Calculated properties

crystal, symmetry, system, method, remark, electron work function [eV]
Ca₂LaIr, "Pnma, No. 62", "(010) surface plane, d_slab = 9.6 Å", PBEsol, -, 2.63
ScIr₂Ga₄, "R-3m, No. 166", "(0001) surface plane, d_slab = 6.9 Å", TASK, doubtful, 4.21
Sc₂PtPdGa₄, -, "slab model of the (010) surface, ca. 8 Å thick, in the ordered crystal's own setting", HISS, doubtful: this k-mesh is coarse for a metal, 4.44
CaAgGe₂, "Pnma, No. 62", "(110) surface plane, d_slab = 9.2 Å", r2SCAN+SOC, -, 4.05